Computed values

Task: estimate the r2SCAN result for Cu₂NaSe₄V (P-42m).
Answer: enthalpy of formation -0.7 eV/atom

Q: What does PET-OMat-S (machine-learned potential) give for BaLaMg₄ (F-43m)?
A: The enthalpy of formation is -0.1 eV/atom.

Task: estimate the r2SCAN result for CuInSn₂ (P4/mmm).
Answer: enthalpy of formation 0.3 eV/atom

Task: estimate the LDA result for Al₄P₃ScSe₃ (Pmm2) (remark: doubtful: it includes the strain energy of another functional's geometry).
Answer: enthalpy of formation -0.7 eV/atom